Simulation summary

Compound & System & Functional & Remark & BE(Cu 2p3/2) relative to the Fermi edge with single-line experimental calibration [eV] & XPS chemical shift of Cu 2p3/2 from the substrate component [eV] \\
\hline
adsorbate-free Cu (111) facet & surface Cu atom (bonded to 9 Cu, and to C of the adsorbate; level with the adsorbate-free surface's top heavy atom) beside intact adsorbed dicobalt hexacarbonyl tert-butylacetylene, θ = 0.67 nm⁻² & PBEsol ΔSCF on r²SCAN+rVV10 geometries & its lab check passed, but had no case like this; partly dissociated, with a bond stretched by over 18% & 932.72 & -0.10 \\